Simulation summary

We ran r²SCAN on Ba2AuCu (Amm2) and found that its a is 4.653 Å, its unit cell dimension b is 4.619 Å and its c lattice constant is 12.37 Å.
We ran HSE on YAB (Al₃YB₄O₁₂) and found that its a is 9.270 Å and its c lattice constant is 7.236 Å. Measurements on it find a = 9.288, c = 7.226 Å (huntite).